According to hybrid DFT (HSE06), InO₄Pa (No. 60) has a theoretical smallest direct gap of 4.88 eV. According to DFT (r2SCAN), B₄Ru₃ (No. 166) has a magnetic moment per atom of 0.0 μB/atom. According to DFT (r2SCAN), Cu₄O (No. 47) has a volume per atom of 11 Å3/atom. According to DFT (r2SCAN), CoMn₂ (No. 139) has a shear modulus μ of 92 GPa and a modulus of elasticity in tension of 221 GPa. According to r2SCAN+U, CuGaO₅V (No. 62) has a theoretical smallest direct gap of 2.32 eV and a theoretical fundamental gap including spin–orbit effects of 2.26 eV. According to derived from DFT (r2SCAN), BaO₉S₃ (No. 13) has a band gap of the r2SCAN starting point for G0W0 of 3.22 eV. At the DFT (r2SCAN) level, La₂NaO₁₁Os₃ (No. 201) shows a bulk modulus K of 138 GPa. According to DFT (r2SCAN), B₂Ir₃Pa (No. 191) has a shear modulus μ of 163 GPa and a modulus of elasticity in tension of 411 GPa. According to DFT (r2SCAN), Mn₄TiW₃ (No. 229) has a magnetic moment per atom of 0.0 μB/atom. At the DFT (PBEsol) level, Al₂CoMo₈S₂₀ (No. 164) shows an E_f of -0.9 eV/atom. At the DFT (r2SCAN) level, the Fe₆TaTi (011̄2) surface (No. 166) shows a specific surface energy of 2.7 J/m^2. At the DFT (r2SCAN) level, Nb₂OSi (No. 123) (along: 0 0 1) shows an ideal strength under tension parallel to c of 27.5 GPa and a tensile strain at maximum stress of 52 %. According to DFT (r2SCAN), Fe2Rh3Si (R-3m) has an E_f of -0.4 eV/atom. According to r2SCAN+rVV10, Cu5(BO3)Se (Pnma) has a calculated density of 6.41 g/cm³, an energy relative to competing phases of 87 meV per atom and a crystal binding energy relative to isolated atoms of 4.69 eV/atom. According to DFT (r2SCAN), B₂FeTa₂ (No. 127) has a shear modulus μ of 182 GPa and a modulus of elasticity in tension of 447 GPa. At the DFT (r2SCAN) level, IrLa₂O₆Pd (No. 12) shows a calculated density of 8.28 g/cm³, an energy relative to competing phases of 76 meV per atom and a crystal binding energy relative to isolated atoms of 5.84 eV/atom. According to r2SCAN+rVV10, Ca₂CdO₃ (No. 139) has a shear modulus μ of 75 GPa and a modulus of elasticity in tension of 188 GPa. According to DFT (r2SCAN), CrNb₆O₄ (No. 107) has a max. atomic moment of 1.84 μ_B, a saturation magnetisation μ_0M_s of 0.00 T, a spin polarization ratio at the Fermi energy (absolute value) of 0.00 % and an energy change from FM to the most stable non-FM ordering of -83 meV per magnetic atom. At the DFT (r2SCAN) level, BaBrNaPo (No. 129) shows an E_f of -1.7 eV/atom. According to hybrid DFT (HSE06), HgK₂Te₂ (No. 122) has a theoretical smallest direct gap of 1.54 eV and a theoretical fundamental gap including spin–orbit effects of 1.26 eV. At the r2SCAN+rVV10 level, AuCsKPb₃RbSn (No. 31) shows a bulk modulus K of 17 GPa. At the DFT (r2SCAN) level, PtInSi2 (P-1) shows a volume per atom of 19 Å3/atom. At the r2SCAN+rVV10, Reuss's bound at 300 K level, Ca2SnS4 (Pbam) shows a bulk modulus in the Reuss approximation at room temperature from the r2SCAN meta-GGA of 59.9 GPa. According to r2SCAN+rVV10, F₇NbSc (No. 4) has a max. atomic moment of 0.50 μ_B, a saturation magnetisation μ_0M_s of 0.00 T and an energy change from FM to the most stable non-FM ordering of -7 meV per magnetic atom. According to r2SCAN+rVV10, the BrI₂OTa (2 0 1) surface (No. 12) has a specific surface energy of 0.2 J/m^2. According to DFT (r2SCAN), Cu₂GeSe₂Te (No. 44) has an E_f of -0.2 eV/atom. According to DFT (r2SCAN), α-Ge₃N₄ has an E_f of -0.2 eV/atom. In the lab, Ge3N4 (phase not stated) shows a formation enthalpy of -65.3 kJ/mol, or -0.0967 eV/atom (298 K). At the r2SCAN+U+rVV10 level, Al₂K₂NaO₄₆Si₁₄V₈Y (No. 1) (remark: the magnetic order is undecided) shows a max. atomic moment of 1.54 μ_B, a saturation magnetisation μ_0M_s of 0.04 T and an energy change from FM to the most stable non-FM ordering of -7 meV per magnetic atom. According to DFT (r2SCAN), MgRu (C2) has a max. atomic moment of 0.61 μ_B, a saturation magnetisation μ_0M_s of 0.00 T, a spin polarization ratio at the Fermi energy (absolute value) of 0.00 % and an energy change from FM to the most stable non-FM ordering of -10 meV per magnetic atom. According to DFT (r2SCAN), In₃O₆Sc (No. 148) has a volume per atom of 12 Å3/atom. According to DFT (r2SCAN), Ca2Y2O5 (C2/m) has a theoretical smallest direct gap of 4.41 eV. At the r2SCAN+U level, FeO₃Rh (No. 194) shows an E_f of -1.3 eV/atom.